- splitting of chemisorbed CH3C(CH)OH into adsorbed CH3C(CH)O and a hydrogen adatom on Al-terminated RuAl(100): RPBE//rev-vdW-DF2 activation barrier from the adsorbed reactant 0.47 eV
- CF2(a) → CF(a) + F(a) on the Ir(111) facet: optB88-vdW//rev-vdW-DF2 (remark: the same calculation in rev-vdW-DF2 missed its lab check) activation barrier from the adsorbed reactant 0.33 eV
- scission of surface-bound CH2C(O)CHC(C)O into surface-bound CH2C(O)CHCO and a carbon adatom on Ru(10-11): rev-vdW-DF2 (remark: this method missed its lab check) activation barrier from the adsorbed reactant 1.40 eV
- the reaction CHC* → CH* + C* on Si-terminated CoSi2(111): RPBE//rev-vdW-DF2 activation barrier from the adsorbed reactant 1.89 eV
- SiHN(CH3)2* dissociation to SiN(CH3)2* + H* over Si-terminated TiSi(210) (lattice constants b < c < a): rev-vdW-DF2 (remark: this method missed its lab check) activation barrier from the adsorbed reactant 0.51 eV
- reaction Ru(chd)* → Ru(cyclo[CH2CHCHCHCHCH])* + H* on Ru/Si-terminated CsCl-type RuSi(110), chd: 1,3-cyclohexadiene: rev-vdW-DF2 (remark: this method missed its lab check; the barrier may be too low, as DFT didn't follow the whole path) activation barrier from the adsorbed reactant 0.43 eV
- reaction Ta(CH3NCH2)(N(CH3)2)4* → Ta(N(CH3)2)4* + CH3NCH2* on Al-terminated Al3Ta(110): optB88-vdW//rev-vdW-DF2 (remark: the same calculation in rev-vdW-DF2 missed its lab check) activation barrier from the adsorbed reactant 1.01 eV
- cyclopentadiene dehydrogenation (CpH* → (Cp)* + H*) on Rh(211): optB88-vdW//rev-vdW-DF2 (remark: the same calculation in rev-vdW-DF2 missed its lab check) activation barrier from the adsorbed reactant 0.67 eV, energy of the transition state relative to the gas-phase reactant -2.05 eV
- the reaction Ta((CH3)3CN)(NH3)* → Ta((CH3)3CNH)(NH2)* on N-terminated ε-TaN(10-11): RPBE//rev-vdW-DF2 (remark: a much lower path may exist) activation barrier from the adsorbed reactant 0.67 eV
- SiBr3(a) → SiBr2(a) + Br(a) on the Mo(321) facet: RPBE//rev-vdW-DF2 (remark: a reactant or product has no intact minimum; further bonds break past the saddle) activation barrier from the adsorbed reactant 0.10 eV
- reaction AlH(acac)* → Al(acac)* + H* on Cu(111), acac: acetylacetonate: rev-vdW-DF2 (remark: this method missed its lab check) activation barrier from the adsorbed reactant 0.21 eV
- the reaction Al(CH3CH(CH2)CH3)2(N(CH3)2)* → Al(CH3CH(CH2)CH3)(N(CH3)2)* + CH3CH(CH2)CH3* on Al-terminated Al3Ti(110): RPBE//rev-vdW-DF2 activation barrier from the adsorbed reactant 0.13 eV, energy of the transition state relative to the gas-phase reactant -0.09 eV